DFT results

We ran PBE0@PBE on Ca6Sb3Br2Cl (P31m, trigonal) (with the lattice vectors of Ca6As3Br2Cl) and found that its calculated band gap is 2.35 eV.
When W2MoO9 (Cmmm, orthorhombic) is calculated with GGA-PBEsol, the bulk modulus B0 is 180 GPa.
We ran GGA-PBEsol on TiSi (Cmmm, orthorhombic) and found that its longest Si bond length in the first coordination shell is 2.791 Å.
When Ba4ScNbSe8 (C2/m, monoclinic) is calculated with PET-MAD-S 1.6 (machine-learned potential) (remark: without LO-TO splitting), the highest phonon wavenumber at q = 0 (without LO–TO splitting) is 290 cm^-1.
When Mn3Fe3Ni2 (P4mm, tetragonal) is calculated with MEAM (force field), the G_VRH is 50.72 GPa, the VRH-averaged elastic modulus E is 137.5 GPa, the C11 is 195.9 GPa, the C12 is 156.5 GPa, the C13 is 123.2 GPa and the C33 is 224.0 GPa.
We ran r2SCAN+rVV10 on AuAgSn3 (C2, monoclinic) (under +1.2% shear between [001] and [010]) and found that its density of states within about 0.2 eV of the Fermi energy is 0.351 states/eV per atom.
When Al3P2As (P3m1, trigonal) is calculated with GGA-PBEsol, the mh* (harmonic average over directions) is 0.304 m₀.
When PdIn (Pm-3m) is calculated with GGA-PBE, the density of states within about 0.2 eV of the Fermi energy is 0.380 states/eV per atom, the mean Fermi speed is 9.361 10⁵ m/s, the G_VRH is 25.91 GPa, the VRH-averaged elastic modulus E is 72.15 GPa, the C11 is 128.0 GPa and the C12 is 103.6 GPa.